{"compound": "ScZr12Al3", "space_group": "P4/mmm", "system": "neutral Al vacancy (site 2 of 2), 32-atom cell, from the pure elements", "method": "HSE06", "remark": "doubtful: it includes the strain energy of another functional's geometry", "formation enthalpy [eV]": 3.98}